First-principles data

[LC-ωPBE] MgO in Fm-3m, +0.5% uniaxial strain along [111]: calculated smallest direct gap = 12.26 eV, energy relative to the unstrained cell = 0.243 meV/atom, uniaxial stress, positive in tension = 1.838 GPa [measured: unstrained MgO (Fm-3m): band gap 7.8 eV (direct)]
[HSE06] GaPt2SbZr2 in #122, at 2 gigapascals: change in volume = -1.287 %